DFT results

4H-SiC [P63mc], Al on C's site, on the quasi-cubic site of C, net spin 1 μB at charge +2 and 2 μB at charge +1, in a metastable form at charge +1 | HSE (remark: the same atoms are lower as another defect; the spin is unsure) | ε(2+/+) − E_v: 1.04 eV | E_c − ε(2+/+): 2.10 eV
amorphous Si4O5N2 with one added Ti atom, mean over cells' lowest sites | PBEsol on r2SCAN geometries (remark: not checked against measurements; a learned potential made the glass) | ε(+/0) − E_v: 1.85 eV
hexagonal La2O3 [P-3m1], pair made of lanthanum-site yttrium and lanthanum-site yttrium, in its lowest form at each charge | DD-r2SCAN (remark: its two charges lie on unlike sites or axes; not checked against measurements) | ε(0/-) − E_v: 5.72 eV | pressure dependence of the (0/-1) level above E_V, d(E_T − E_V)/dP: 15 meV/GPa | ∂(E_CBM − ε(0/-1))/∂P: -12 meV/GPa
α-quartz GeO2 [P3121], germanium-site platinum | HSE (remark: spin-orbit coupling matters here, and is left out; less sure for a partly filled d or f shell; the host's gap may be too narrow) | ε(2+/+) − E_v: 1.41 eV | E_c − ε(2+/+): 4.17 eV | ε(+/0) − E_v: 1.85 eV | E_c − ε(+/0): 3.73 eV | ε(0/-) − E_v: 3.44 eV | E_c − ε(0/-): 2.14 eV